crystal	space group	system	functional	remark	result
In2Ga2AlP5	Imm2	-	DFT (r2SCAN)	-	orientationally averaged effective hole mass (harmonic average) 0.405 m_e
tetragonal SiSe2 (silicon(IV) selenide)	#122	in the unit cell of GeSe2	DFT-PBEsol	-	orientationally averaged effective hole mass (harmonic average) 0.970 m_e
orthorhombic Fr1 I4 Rb3	#65	-	DFT (r2SCAN)	-	orientationally averaged effective hole mass (harmonic average) 1.233 m_e
rhombohedral Cs1 Ir1 O2	#166	-	DFT (r2SCAN)	doubtful	orientationally averaged effective hole mass (harmonic average) 1.357 m_e
triclinic Bi4 Ga3 In1 S4	#1	-	HSE06+D3(BJ)	-	orientationally averaged effective hole mass (harmonic average) 0.223 m_e; mixing energy relative to InBiS and GaBiS in the C2/m structure 1.918 meV atom⁻¹
rhombohedral Cd4 Mg1 S1 Se4	#160	-	DFT (LDA)	-	orientationally averaged effective hole mass (harmonic average) 0.204 m_e
tetragonal Ba2 H2 Se1	#139	-	DFT (LDA)	doubtful	orientationally averaged effective hole mass (harmonic average) 1.313 m_e
rhombohedral Mg3 Nb2 O8	#166	-	r²SCAN+rVV10	doubtful	orientationally averaged effective hole mass (harmonic average) 2.415 m_e